Simulation summary

| Crystal | Space group | System | Theory | Remark | Result |
|---|---|---|---|---|---|
| orthorhombic Nb₃AgHg | Fmm2, #42 | - | r²SCAN | - | average volume per atom 18.3 Å3/atom |
| monoclinic YSc₄AlN₆ | C2/m, #12 | (100) surface plane, 14.2 Å film | HISS | - | ionization potential (IP) 3.83 eV |
| cubic Ba₂GaSn₆ | Fm3̄m, #225 | (110) surface plane, 14.4 Å film | r²SCAN | - | E_surf 0.36 J m-2 |
| triclinic Cu₂HfSSe₂ | P1̄, #2 | neutral Xe interstitial defect, 24-atom cell | r2SCAN50 | - | computed occupied-unoccupied gap 2.734 eV |
| orthorhombic Sc₃AlO | Pmmm, #47 | - | HSE06 | - | Debye temperature from elastic wave velocities 457.3 K |
| tetragonal YTiNbIr₂ | I4̄m2, #119 | (100) surface plane, 8.6 Å film | rev-vdW-DF2 | doubtful: it includes the strain energy of another functional's geometry | E_surf 2.13 J m-2 |
| tetragonal U₂Co₂Al | P4/mbm, #127 | (100) surface plane, 14.0 Å film | GAM | doubtful | WF 2.97 eV |
| rhombohedral Hf₂NiAl₃ | R3̄m, #166 | neutral vacancy on the Hf sublattice, 24-atom cell, from the pure elements | r²SCAN | - | ΔE_f 2.72 eV |
| In3AlAs4 | Pm | - | r²SCAN | - | computed largest energy gap near the Fermi level 0.624 eV; computed occupied-unoccupied gap 0.624 eV |
| Pd₅Sn | - | (110) film, about 9 Å thick ({111} on the underlying cubic axes), with Cu for the outermost Pd | PBEsol | - | WF 4.73 eV |
| Hf2Zr2VSe10 | C2/m | sheet, 1 layer | rVV10 | - | WF 5.67 eV |
| HfTi₂Sb | - | (001) film, about 8 Å thick (on the ordered crystal's own axes), with Nb for the outermost Ti | HSE06 | - | computed band gap 0.00 eV |